{"compound": "MgZn3Se4", "space_group": "P-43m, cubic", "system": "Co at the Zn position (Co_Zn), an ordered alloy", "method": "DFT-HSE06", "nearest-neighbour Co–Se distance, charge state 0 [Å]": 2.45, "magnitude of the Co displacement from its lattice site for defect charge 0 [Å]": 0.00}
{"compound": "monoclinic As2Se3", "space_group": "P21/c, monoclinic", "system": "Co at the As position (Co_As), on the 4e site with 3 Se neighbours at a mean 2.42 Å", "method": "r2SCAN+rVV10", "nearest-neighbour Co–Se distance, charge state -1 [Å]": 2.36, "magnitude of the Co displacement from its lattice site for defect charge -1 [Å]": 0.51}